Computed values

Q: What does GGA-PBEsol give for Pt2Pd5 [C2/m]?
A: The D(E) averaged from about 0.4 eV below to about 0.4 eV above E$_{F}$ is 1.637 states/eV per atom.

Q: What does HSE03 give for Zn substituting for Ga in Ba$_{4}$SrGaAl$_{5}$ [P$\bar{6}$m2, No. 187] (1 in 4)?
A: The D(E) averaged from about 0.4 eV below to about 0.4 eV above E$_{F}$ is 0.583 states/eV per atom.

Task: estimate the GGA-PBEsol result for N substituting for O in Y$_{6}$In$_{2}$CO [Fm$\bar{3}$m, No. 225] (1 in 4).
Answer: D(E) averaged from about 0.4 eV below to about 0.4 eV above E$_{F}$ 0.368 states/eV per atom

Q: What does r2SCAN+SOC give for Sn substituting for Al (site 1 of 5) in InAl$_{5}$P$_{4}$Sb$_{2}$ [P3m1, No. 156] (1 in 15)?
A: The D(E) averaged from about 0.4 eV below to about 0.4 eV above E$_{F}$ is 0.099 states/eV per atom.

Q: What does r²SCAN give for Zr substituting for Ti in TiW2 [Fd-3m] (1 in 8)?
A: The D(E) averaged from about 0.4 eV below to about 0.4 eV above E$_{F}$ is 0.468 states/eV per atom.

Task: estimate the r2SCAN+D3(BJ) result for ScRh$_{3}$Si$_{7}$ [R$\bar{3}$c, No. 167].
Answer: D(E) averaged from about 0.4 eV below to about 0.4 eV above E$_{F}$ 0.192 states/eV per atom

Q: What does DFT-LDA give for Co$_{2}$Sb$_{2}$TeS [P2$_{1}$, No. 4] (remark: doubtful: the average over energy may be far from the value at the Fermi level itself, and can even change the other way)?
A: The D(E) averaged from about 0.4 eV below to about 0.4 eV above E$_{F}$ is 0.363 states/eV per atom.

Task: estimate the GGA-PBEsol result for La2Rh4InSn3 [P-4m2].
Answer: D(E) averaged from about 0.4 eV below to about 0.4 eV above E$_{F}$ 0.704 states/eV per atom

Task: estimate the TM result for neutral antisite Hf on the Ir sublattice in Ca$_{2}$HfIr$_{3}$ [P6$_{3}$/mmc, No. 194] (36-atom cell).
Answer: D(E) averaged from about 0.4 eV below to about 0.4 eV above E$_{F}$ 0.625 states/eV per atom

Q: What does rev-vdW-DF2 give for Au$_{2}$Ag$_{2}$GaSn$_{7}$ [Cm, No. 8] (close pair)?
A: The D(E) averaged from about 0.4 eV below to about 0.4 eV above E$_{F}$ is 0.427 states/eV per atom.

Q: What does optB88-vdW give for a neutral H-site vacancy in Hf$_{2}$PdH$_{2}$ [I4/mmm, No. 139] (25-atom cell)?
A: The D(E) averaged from about 0.4 eV below to about 0.4 eV above E$_{F}$ is 0.629 states/eV per atom.

Task: estimate the GGA-PBEsol result for Fe$_{2}$Co$_{3}$Pt$_{3}$ [Pmmm, No. 47].
Answer: D(E) averaged from about 0.4 eV below to about 0.4 eV above E$_{F}$ 0.978 states/eV per atom, spin polarization near the Fermi level -32.98 % and largest single-site spin moment (m$_{max}$) 2.893 Bohr magnetons